Calculated properties

* Sc$_{3}$GaN$_{4}$ [Pmmm, #47]: PBEsol elastic Debye temperature 793.4 K
* Bi$_{2}$S$_{3}$ [C2/m, #12]: PBE+D3(BJ) mean distance from the Bi site to its first shell of neighbours 2.794 Å
* TiNiSi2 [P4/mmm], +2.4% uniaxial strain along [001], other dimensions held: PBEsol mean distance to the nearest neighbour 2.603 Å, shortest distance from Ni to its first shell of neighbours 2.603 Å, longest distance from Ni to its first shell of neighbours 2.670 Å
* MgCdZnTe3 [P3m1], +1% biaxial strain in the (0001) plane: r2SCAN lowest optical phonon at the zone centre (negative if imaginary) 29.73 cm⁻¹, mean electronic relative permittivity 6.680, long-wavelength refractive index (mean over directions) 2.585
* InB$_{3}$Sb$_{4}$ [R3m, #160]: LDA density of states within about 0.2 eV of the Fermi level 0.301 states/eV per atom
* HgZnS$_{2}$ [Cm, #8], +1.6% (001) biaxial strain: GLLB-SC calculated band gap 1.35 eV
* LaY$_{3}$N$_{4}$ [Cmmm, #65], +2% biaxial strain parallel to (001), zero out-of-plane strain: PBEsol mean distance to the nearest neighbour 2.488 Å, shortest distance from N to its first shell of neighbours 2.451 Å, longest distance from N to its first shell of neighbours 2.571 Å
* Pb$_{4}$Ga [I4/mmm, #139]: PBEsol calculated band gap 0.00 eV